Simulation summary

Calculations on rhombohedral Au2ZnSb (R-3m, #166) with r²SCAN yield a real part of the dielectric function at 633 nm of -25 and an ε_2 at 633 nm of 22.
Calculations on La4CuN (Pmmn) with r²SCAN yield a real part of the dielectric function at 633 nm of -3.4 and an ε_2 at 633 nm of 14.
Calculations on Pd7Ge2Te (I4/mmm) with r²SCAN yield a real part of the dielectric function at 633 nm of -3.5 and an ε_2 at 633 nm of 19.
With r²SCAN, we obtain for YNi4In (Cmmm) a real part of the dielectric function at 633 nm of -9.8 and an ε_2 at 633 nm of 18.
Calculations on tetragonal YPt6Sn (P4/mmm, #123) with r²SCAN yield a real part of the dielectric function at 633 nm of 6.3 and an ε_2 at 633 nm of 29.
With r²SCAN, we obtain for cubic MgAg2Zn (Fm-3m, #225) a real part of the dielectric function at 633 nm of -11 and an ε_2 at 633 nm of 2.4.
Calculations on cubic YTaRu2 (Fm-3m, #225) with r²SCAN yield a real part of the dielectric function at 633 nm of -0.18 and an ε_2 at 633 nm of 20.
Calculations on orthorhombic La2Pt3Cu (Fmmm, #69) with r²SCAN yield a real part of the dielectric function at 633 nm of 14 and an ε_2 at 633 nm of 19.
Calculations on rhombohedral CuAg4S2 (R-3m, #166) with r²SCAN yield a real part of the dielectric function at 633 nm of 6.9 and an ε_2 at 633 nm of 7.1.
Calculations on tetragonal Co2MnIn (P4/mmm, #123) with r²SCAN yield a real part of the dielectric function at 633 nm of 4.7 and an ε_2 at 633 nm of 15.
Calculations on cubic Ba2CeFeO6 (Fm-3m, #225) with r²SCAN+U yield a real part of the dielectric function at 633 nm of 4.8 and an ε_2 at 633 nm of 0.57.
With r²SCAN, we obtain for Tc2As3 (P-1) a real part of the dielectric function at 633 nm of 14 and an ε_2 at 633 nm of 16.
Calculations on NiSiAsP2 (Cm) with r²SCAN yield a real part of the dielectric function at 633 nm of 13 and an ε_2 at 633 nm of 13.
Calculations on monoclinic Ti2Ta3Si4 (P21/c, #14) with r²SCAN yield a real part of the dielectric function at 633 nm of 0.99 and an ε_2 at 633 nm of 19.
With r²SCAN, we obtain for Mg2Au8Sb (C2/m) a real part of the dielectric function at 633 nm of -18 and an ε_2 at 633 nm of 20.
Calculations on monoclinic Gd2B5 (P21/c, #14) with r²SCAN yield a real part of the dielectric function at 633 nm of 4.8 and an ε_2 at 633 nm of 15.
With r²SCAN, we obtain for tetragonal Ca6AgZn (I4/mmm, #139) a real part of the dielectric function at 633 nm of -9.3 and an ε_2 at 633 nm of 4.1.
With r²SCAN, we obtain for hexagonal Co3InGe2 (P6/mmm, #191) a real part of the dielectric function at 633 nm of 0.94 and an ε_2 at 633 nm of 16.
With r²SCAN, we obtain for orthorhombic AgInSn (Ima2, #46) a real part of the dielectric function at 633 nm of -28 and an ε_2 at 633 nm of 24.
With r²SCAN, we obtain for tetragonal MnPd3Al2 (P4/mmm, #123) a real part of the dielectric function at 633 nm of -4.6 and an ε_2 at 633 nm of 11.
With r²SCAN, we obtain for orthorhombic Fe3Co (Cmmm, #65) a real part of the dielectric function at 633 nm of -4.2 and an ε_2 at 633 nm of 19.
Calculations on tetragonal ScIr4Ga3 (P4/mmm, #123) with r²SCAN yield a real part of the dielectric function at 633 nm of 8.6 and an ε_2 at 633 nm of 17.
Calculations on orthorhombic Sc6Pd5Bi (Immm, #71) with r²SCAN yield a real part of the dielectric function at 633 nm of -1.8 and an ε_2 at 633 nm of 7.6.
Calculations on orthorhombic Sc2CuGa3 (Pmm2, #25) with r²SCAN yield a real part of the dielectric function at 633 nm of -0.38 and an ε_2 at 633 nm of 18.
With r²SCAN, we obtain for monoclinic Sr2Cu3Si2 (C2/m, #12) a real part of the dielectric function at 633 nm of -1.6 and an ε_2 at 633 nm of 14.
With r²SCAN+rVV10, we obtain for monoclinic Mg2In3Bi4 (C2/m, #12) a real part of the dielectric function at 633 nm of -14 and an ε_2 at 633 nm of 38.
Calculations on hexagonal ZrZnIn (P63/mmc, #194) with r²SCAN yield a real part of the dielectric function at 633 nm of 4.6 and an ε_2 at 633 nm of 18.
Calculations on hexagonal Mg3Ag5Sn (P63/mcm, #193) with r²SCAN yield a real part of the dielectric function at 633 nm of -24 and an ε_2 at 633 nm of 20.
Calculations on tetragonal Nb2RuB2 (P4/mnc, #128) with r²SCAN yield a real part of the dielectric function at 633 nm of 6.7 and an ε_2 at 633 nm of 22.
Calculations on Nb2VCo9 (P4/mmm) with r²SCAN yield a real part of the dielectric function at 633 nm of 4.8 and an ε_2 at 633 nm of 52.
With r²SCAN, we obtain for LiRhSn4 (I4/mcm) a real part of the dielectric function at 633 nm of -4.3 and an ε_2 at 633 nm of 28.
Calculations on tetragonal Ta2MoIr (P4/mmm, #123) with r²SCAN yield a real part of the dielectric function at 633 nm of 15 and an ε_2 at 633 nm of 50.